Crystal; Symmetry; Case; Functional; Result
VWB2; No. 38; 10 GPa; AM05; "electronic density of states near the Fermi level (within about 0.2 eV) 0.421 states/eV per atom; mean carrier speed at the Fermi energy 4.978 10⁵ m/s"
Pt2AgAu; No. 10; ε_biax = -1% in the (001) plane; WC; "electronic density of states near the Fermi level (within about 0.2 eV) 0.468 states/eV per atom; mean carrier speed at the Fermi energy 6.645 10⁵ m/s"
MoAu3; R-3m; -; HSE06; "electronic density of states near the Fermi level (within about 0.2 eV) 0.536 states/eV per atom; mean carrier speed at the Fermi energy 6.475 10⁵ m/s"
SrAuSn2Si; No. 107; -; PBEsol; "electronic density of states near the Fermi level (within about 0.2 eV) 0.248 states/eV per atom; Voigt–Reuss–Hill shear modulus 24.41 GPa; Young's modulus (Voigt–Reuss–Hill average) 65.48 GPa; single-crystal elastic constant C11 87.67 GPa; single-crystal elastic constant C12 63.97 GPa; single-crystal elastic constant C13 52.76 GPa"
Ti6PtAs2; No. 189; -; PBEsol; "electronic density of states near the Fermi level (within about 0.2 eV) 0.754 states/eV per atom; Voigt–Reuss–Hill shear modulus 78.45 GPa; Young's modulus (Voigt–Reuss–Hill average) 201.2 GPa; single-crystal elastic constant C11 262.0 GPa; single-crystal elastic constant C12 114.1 GPa; single-crystal elastic constant C13 108.8 GPa"
RuRh3; Pmmm; -; LDA; "electronic density of states near the Fermi level (within about 0.2 eV) 1.119 states/eV per atom; Voigt–Reuss–Hill shear modulus 196.9 GPa; Young's modulus (Voigt–Reuss–Hill average) 491.5 GPa; isotropic Poisson ratio (VRH) 0.248; aggregate compressional wave velocity VP 6.757 km s⁻¹; vt (polycrystal) 3.912 km s⁻¹"
ScTi2B6; No. 191; -; PBEsol; "electronic density of states near the Fermi level (within about 0.2 eV) 0.189 states/eV per atom; Voigt–Reuss–Hill shear modulus 252.3 GPa; Young's modulus (Voigt–Reuss–Hill average) 561.6 GPa; single-crystal elastic constant C11 631.6 GPa; single-crystal elastic constant C12 54.38 GPa; single-crystal elastic constant C13 95.90 GPa"
ZrS; No. 129; ε_biax = +1% in the (001) plane; LDA (VWN); electronic density of states near the Fermi level (within about 0.2 eV) 0.711 states/eV per atom
HfSnS3Te; No. 156; -; r2SCAN+D3(BJ); electronic density of states near the Fermi level (within about 0.2 eV) 0.215 states/eV per atom
WNi2; No. 63; -; r2SCAN+rVV10; electronic density of states near the Fermi level (within about 0.2 eV) 0.424 states/eV per atom
TiAg2Sb; P4/mmm; on the lattice of TiCu2Sb; r2SCAN; "electronic density of states near the Fermi level (within about 0.2 eV) 0.425 states/eV per atom; mean carrier speed at the Fermi energy 4.707 10⁵ m/s; free-carrier plasma energy averaged over all directions 4.292 eV; ħω_p,ab 4.619 eV; c-axis unscreened plasma energy 3.550 eV; orientationally averaged ρλ figure of merit 13.84 10⁻¹⁶ Ω m²"
TaNb2MoP4; No. 156; -; mBEEF; electronic density of states near the Fermi level (within about 0.2 eV) 0.319 states/eV per atom
Rh2CdZn3; No. 65; -; PBEsol; electronic density of states near the Fermi level (within about 0.2 eV) 0.328 states/eV per atom
Nb2Ru2CN2; No. 44; -; r2SCAN+SOC; electronic density of states near the Fermi level (within about 0.2 eV) 0.437 states/eV per atom
Co3Ga2Ge; No. 65; -; PBEsol; "electronic density of states near the Fermi level (within about 0.2 eV) 0.486 states/eV per atom; degree of spin polarisation around EF 37.29 %; Voigt–Reuss–Hill shear modulus 71.19 GPa; Young's modulus (Voigt–Reuss–Hill average) 190.1 GPa; highest spin moment of any atom 0.536 μB; isotropic Poisson ratio (VRH) 0.335"
Ga3NPAs; No. 156; 5 GPa; vdW-DF-cx; electronic density of states near the Fermi level (within about 0.2 eV) 0.082 states/eV per atom
Fe3Co4Ge; No. 123; 8 GPa; PBEsol; "electronic density of states near the Fermi level (within about 0.2 eV) 0.790 states/eV per atom; degree of spin polarisation around EF -52.84 %; highest spin moment of any atom 2.755 μB"
SrLaIr2P2; No. 164; -; vdW-DF3-opt2; electronic density of states near the Fermi level (within about 0.2 eV) 0.830 states/eV per atom
MoAl4; No. 166; -; MS1; electronic density of states near the Fermi level (within about 0.2 eV) 0.424 states/eV per atom
LaY3Sb2Se2; No. 6; -; PBEsol; electronic density of states near the Fermi level (within about 0.2 eV) 0.412 states/eV per atom
Y2CuAl; No. 123; -; WC; "electronic density of states near the Fermi level (within about 0.2 eV) 0.739 states/eV per atom; mean carrier speed at the Fermi energy 3.164 10⁵ m/s"
cubic perovskite BaMoO3; -; -0.5% [001] uniaxial strain; HSE12s; "electronic density of states near the Fermi level (within about 0.2 eV) 0.327 states/eV per atom; strain energy -0.125 meV atom⁻¹; σ_uniaxial (tensile > 0) 0.055 GPa"
Mn2RhB2; No. 65; +3% [010]/[001] shear strain; HSE06; "electronic density of states near the Fermi level (within about 0.2 eV) 0.219 states/eV per atom; degree of spin polarisation around EF 36.17 %; highest spin moment of any atom 3.768 μB; strain energy 4.056 meV atom⁻¹; shearing stress 4.049 GPa"
CoB; No. 63; -; PBEsol; "electronic density of states near the Fermi level (within about 0.2 eV) 0.352 states/eV per atom; mean carrier speed at the Fermi energy 3.214 10⁵ m/s; Voigt–Reuss–Hill shear modulus 157.7 GPa; Young's modulus (Voigt–Reuss–Hill average) 407.0 GPa; isotropic Poisson ratio (VRH) 0.290; aggregate compressional wave velocity VP 8.359 km s⁻¹"